Computed values

formula; symmetry; system; theory; remark; mean outward shift of the defect site's first shell of neighbours [Å]; largest shift of a host atom [Å]
Hf3Ta2NbC6; P-3m1; neutral hafnium monovacancy (site 1 of 2), 36-atom cell; r2SCAN; -; 0.078; 0.078
Cd8SeTe7; R3m; neutral tellurium monovacancy (site 7 of 7), 48-atom cell; HSE06; -; -0.393; 0.804
In6Al2P5As3; P1; neutral phosphorus monovacancy (site 3 of 5), 32-atom cell; r2SCAN; -; -0.193; 0.703
FeGaAl; I4mm; neutral aluminum antisite on the iron site, 27-atom cell; r2SCAN; doubtful; 0.069; 0.073
W3MoS5Te3; Cm; neutral molybdenum antisite on the tellurium site (site 3 of 3), 24-atom cell; r2SCAN+D3(BJ); -; -0.106; 0.134
MgLa2Zn3Al4; P-4m2; neutral aluminum monovacancy (site 3 of 3), 30-atom cell; r2SCAN; -; -0.162; 0.549
Ga3AlSe4; P6_3mc; neutral aluminum monovacancy, 48-atom cell; r2SCAN+D3(BJ); -; -0.117; 0.534
Co7Pd; P-6m2; neutral cobalt monovacancy (site 2 of 3), 24-atom cell; PBEsol; -; -0.013; 0.139
In2Ga3Al3N8; Cm; neutral aluminum antisite on the gallium site (site 2 of 3), 32-atom cell; r2SCAN; -; -0.046; 0.058
SnGe9Si2; P-4m2; neutral Ge-on-Sn antisite, 48-atom cell; r2SCAN; -; -0.127; 0.128
TaNb4TiC3; Cm; neutral carbon monovacancy (next to 4 Nb and 2 Ti), 36-atom cell; r2SCAN; -; 0.015; 0.184
NbW6Mo; P4/mmm; neutral tungsten monovacancy (site 3 of 3), 32-atom cell; r2SCAN; -; -0.032; 0.093
Fe3Al4; C2/m; neutral iron monovacancy (next to 7 Al and 5 Fe), 42-atom cell; PBEsol; -; -0.035; 0.205
SrPdIn; P31m; neutral indium monovacancy, 27-atom cell; PBEsol; -; 0.022; 0.366
Al2Te2ClI; Cm; neutral Te vacancy (site 2 of 2), 36-atom cell; r2SCAN+D3(BJ); -; -0.161; 1.019
Y2AgCu4Ga3; P-4m2; neutral yttrium monovacancy, 30-atom cell; r2SCAN; -; -0.002; 0.083
WMoAs2Br2; P3m1; neutral arsenic monovacancy (next to 3 Mo), 24-atom cell; r2SCAN+D3(BJ); -; -0.009; 0.103
TaW2Mo; F-43m; neutral molybdenum monovacancy, 32-atom cell; r2SCAN; -; -0.046; 0.095
FeCoGa; I4mm; neutral gallium antisite on the cobalt site, 27-atom cell; PBEsol; -; 0.044; 0.050
ScTiSnN; P6_3mc; neutral nitrogen monovacancy, 32-atom cell; r2SCAN; -; 0.100; 0.139
GaB4P5; R3m; neutral boron monovacancy (site 3 of 4), 40-atom cell; r2SCAN; -; 0.051; 0.073
La2HfO5; C2/c; neutral O vacancy (site 3 of 3), 48-atom cell; HSE06; -; 0.042; 0.093
VMoPt4Si6; Pm; neutral silicon monovacancy (site 4 of 6), 24-atom cell; r2SCAN; -; -0.012; 0.174
Cu3VS4; I-42m; neutral V vacancy, 32-atom cell; PBEsol; -; -0.138; 0.197
Ir2RhGa4; I4/mmm; neutral gallium antisite on the rhodium site, 28-atom cell; r2SCAN; -; 0.038; 0.069
Nb4Ru5Zn; P4/mmm; neutral niobium monovacancy (14-fold site), 40-atom cell; r2SCAN; -; -0.023; 0.129
Tl2MnGeCl6; R-3; neutral germanium antisite on the thallium site, 30-atom cell; r2SCAN; not the ground state; -0.118; 0.911
Ca4HfNb3N8; R-3m; neutral niobium monovacancy, 32-atom cell; r2SCAN; -; 0.160; 0.254
Mg4IrRhSn2; P-6m2; neutral rhodium antisite on the iridium site, 32-atom cell; r2SCAN; -; 0.004; 0.014
Hf4Se7Te; P3m1; neutral hafnium monovacancy (site 3 of 4), 36-atom cell; r2SCAN+D3(BJ); -; -0.099; 0.126
rock-salt tin(II) selenide; -; neutral tin antisite on the selenium site, 32-atom cell; r2SCAN; -; 0.022; 0.022
CrFeCo2; P4/mmm; neutral cobalt monovacancy, 32-atom cell; r2SCAN; doubtful: the run may have ended in a false, metastable or unconverged electronic or spin state; -0.038; 0.396